{"compound": "La2AgZn2", "space_group": "P4/mbm", "method": "r²SCAN", "reflectivity for light of wavelength 450 nm [%]": 61, "reflectivity for light of wavelength 550 nm [%]": 67, "reflectivity for light of wavelength 633 nm [%]": 66, "reflectivity for light of wavelength 650 nm [%]": 66}
{"compound": "Fe₂MgO₆Y", "space_group": "P1, no. 1", "method": "r2SCAN+U", "average Bader volume per Mg atom [Å³]": 5.0, "average Bader volume per Y atom [Å³]": 11.7, "average Bader volume per Fe atom [Å³]": 7.2, "average Bader volume per O atom [Å³]": 12.4}
{"compound": "Bi2MgS4", "space_group": "C2/m", "method": "r2SCAN shifted to the HSE06 gap", "calculated absorption onset energy minus bandgap [eV]": 0.18, "energy at which direct absorption first reaches 10 per micrometre [eV]": 2.94, "α_direct at λ = 589 nm [per μm]": 0.00, "maximum theoretical PV efficiency for a 0.5-micrometer-thick absorber (direct absorption only) [%]": 11.2}
{"compound": "Ba3Ru2Sn7", "space_group": "Cmmm", "method": "r²SCAN", "electric field gradient Vzz at Ru [×10²¹ V/m²]": 2.51, "EFG asymmetry parameter η at the Ru site": 0.16, "magnitude of the Ru quadrupole coupling constant [MHz]": 27.9, "highest-frequency Ru NQR line [MHz]": 8.34}
{"compound": "Cl₄I₂PuRb₂", "space_group": "C2/m, no. 12", "method": "r2SCAN+rVV10", "size of the spin moment per plutonium atom with spin-orbit interaction included [μB]": 3.73}
{"compound": "Ag₂EuSb₂Sr", "space_group": "P-3m1, no. 164", "method": "r2SCAN+rVV10", "Eu 5d PDOS per atom integrated over occupied states": 1.6, "Eu 4f PDOS per atom integrated over occupied states": 6.9, "occupied Eu 4f band centre relative to EF [eV]": -0.35, "Ag 4d PDOS per atom integrated over occupied states": 9.8, "occupied Ag 4d band centre relative to EF [eV]": -5.60, "Sb 5s PDOS per atom integrated over occupied states": 1.6}
{"compound": "K2In3Cl8", "space_group": "C2/m", "method": "r2SCAN+rVV10", "plasma energy [eV]": 1.26, "r.m.s. Fermi speed [×10⁵ m/s]": 3.19, "ρλ [×10⁻¹⁶ Ω m²]": 98.3, "plasma frequency along the direction where it is lowest [eV]": 0.07, "ħω_p (max) [eV]": 2.16, "resistivity–mean free path product along the best axis [×10⁻¹⁶ Ω m²]": 33.4}
{"compound": "pyrite-type magnesium fluoride", "method": "r2SCAN shifted to the HSE06 gap", "energy at which direct absorption first reaches 10 per micrometre [eV]": 10.23, "α_direct at λ = 589 nm [per μm]": 0.00, "maximum theoretical PV efficiency for a 0.5-micrometer-thick absorber (direct absorption only) [%]": 0.0}
{"compound": "Ca₂O₁₂Si₄Zr", "space_group": "P2₁/m, no. 11", "method": "r²SCAN", "Zr 4d PDOS per atom integrated over occupied states": 1.7, "centroid of the occupied Zr 4d PDOS (E_VBM = 0) [eV]": -3.31, "Si 3p PDOS per atom integrated over occupied states": 0.9, "centroid of the occupied Si 3p PDOS (E_VBM = 0) [eV]": -4.23, "O 2p PDOS per atom integrated over occupied states": 5.2, "centroid of the occupied O 2p PDOS (E_VBM = 0) [eV]": -2.43}
{"compound": "Br₈Np₂Pb", "space_group": "C2/m, no. 12", "method": "HSE", "calculated lowest direct bandgap [eV]": 3.12}
{"compound": "LaO₆UY", "space_group": "P-31c, no. 163", "method": "r²SCAN", "U 6d PDOS per atom integrated over occupied states": 1.7, "centroid of the occupied U 6d PDOS (E_VBM = 0) [eV]": -2.96, "U 5f PDOS per atom integrated over occupied states": 2.4, "centroid of the occupied U 5f PDOS (E_VBM = 0) [eV]": -1.63, "O 2p PDOS per atom integrated over occupied states": 4.7, "centroid of the occupied O 2p PDOS (E_VBM = 0) [eV]": -1.78}
{"compound": "V6FeCo", "space_group": "I4/mmm", "method": "r²SCAN", "shortest V–Co bond length [Å]": 2.53, "shortest V–Fe bond length [Å]": 2.53, "shortest V–V distance [Å]": 2.54}
{"compound": "Na3YF7", "space_group": "Cm", "method": "r²SCAN", "formation energy from the elements [eV per atom]": -3.19}
{"compound": "V₈W₃Zr", "space_group": "P3m1, no. 156", "method": "r²SCAN", "Zr 4d PDOS per atom integrated over occupied states": 3.2, "occupied Zr 4d band centre relative to EF [eV]": -1.69, "V 3d PDOS per atom integrated over occupied states": 4.0, "occupied V 3d band centre relative to EF [eV]": -1.59, "W 5d PDOS per atom integrated over occupied states": 5.0, "occupied W 5d band centre relative to EF [eV]": -2.10}
{"compound": "BaF₆MgSr", "space_group": "P-31c, no. 163", "method": "r²SCAN", "elastic shear modulus [GPa]": 20.5, "modulus of elasticity in tension [GPa]": 54.5, "negative ratio of transverse to axial strain": 0.33, "ρ [g/cm³]": 3.81, "bulk modulus [GPa]": 47.4, "AU": 1.8}
{"compound": "Co₄PtZr", "space_group": "F-43m, no. 216", "method": "r²SCAN", "logarithmic volume derivative of the magnetic moment": 0.86, "bulk modulus [GPa]": 198}